[SevenNet-l3i5+D3(BJ) (machine-learned potential)] GaAl2Bi3 in Imm2: wavenumber of the lowest-lying optical phonon at the Brillouin zone centre (negative if imaginary) = 28.23 cm^-1
[PET-MAD-S 1.6+D3(BJ) (machine-learned potential)] MoSTe in R3m, #160, -2.4% biaxial strain in the (0001) plane, other dimensions held: wavenumber of the lowest-lying optical phonon at the Brillouin zone centre (negative if imaginary) = 161.6 cm^-1
[PET-MAD-S 1.6 (machine-learned potential)] Ca2Y2CSb2 in P-6m2, #187: wavenumber of the lowest-lying optical phonon at the Brillouin zone centre (negative if imaginary) = 70.22 cm^-1
[PET-OMat-S (machine-learned potential)] Ag3BiS3 in R3c, #161: wavenumber of the lowest-lying optical phonon at the Brillouin zone centre (negative if imaginary) = 17.74 cm^-1
[PET-OMAD-S (machine-learned potential)] NbNiSi in F-43m, #216, at 6 GPa: wavenumber of the lowest-lying optical phonon at the Brillouin zone centre (negative if imaginary) = 272.6 cm^-1
[PBE] Na5LiS6 in Amm2, at 1 GPa: wavenumber of the lowest-lying optical phonon at the Brillouin zone centre (negative if imaginary) = -64.15 cm^-1
[PBE] SnSi2Ge3 in I-4m2, #119, +1% biaxial strain in the (001) plane: wavenumber of the lowest-lying optical phonon at the Brillouin zone centre (negative if imaginary) = 59.14 cm^-1
[MACE-MPA-0+D3(BJ) (machine-learned potential)] B6Sb5N in P31m, #157: wavenumber of the lowest-lying optical phonon at the Brillouin zone centre (negative if imaginary) = 95.57 cm^-1
[PBE] lithium sulfide (Li2S) in Fm-3m, #225, on the lattice of Li2Se: wavenumber of the lowest-lying optical phonon at the Brillouin zone centre (negative if imaginary) = 229.4 cm^-1, average high-frequency dielectric constant = 3.799, zero-frequency electronic refractive index (directional average) = 1.949, extraordinary minus ordinary refractive index = 0.000
[PBEsol] CdZnSeTe in P3m1, +0.8% uniaxial strain along [11-20]: wavenumber of the lowest-lying optical phonon at the Brillouin zone centre (negative if imaginary) = 34.02 cm^-1
[MACE-MPA-0 (machine-learned potential)] LaRu3As2 in P6/mmm, #191: wavenumber of the lowest-lying optical phonon at the Brillouin zone centre (negative if imaginary) = 45.11 cm^-1
[MACE-MPA-0 (machine-learned potential)] PdCuTi4 in P4/mmm: wavenumber of the lowest-lying optical phonon at the Brillouin zone centre (negative if imaginary) = 57.94 cm^-1
[LDA] germanium selenide (GeSe), freestanding sheet, +0.5% biaxial strain in its plane: wavenumber of the lowest-lying optical phonon at the Brillouin zone centre (negative if imaginary) = 71.48 cm^-1
[Stillinger-Weber (force field)] wurtzite cadmium telluride in P63mc, #186, at 0.5 GPa: wavenumber of the lowest-lying optical phonon at the Brillouin zone centre (negative if imaginary) = 53.43 cm^-1
[r2SCAN] PtAl2 in I4/mmm, -3% biaxial strain in the (001) plane: wavenumber of the lowest-lying optical phonon at the Brillouin zone centre (negative if imaginary) = 187.5 cm^-1
[CHGNet 0.3.0 (machine-learned potential)] SnCoPF in P4/mmm, #123: wavenumber of the lowest-lying optical phonon at the Brillouin zone centre (negative if imaginary) = -252.0 cm^-1